When A15 Nb3Ir is calculated with DFT-PBE, the density of states within about 0.2 eV of the Fermi level is 0.673 states/eV per atom.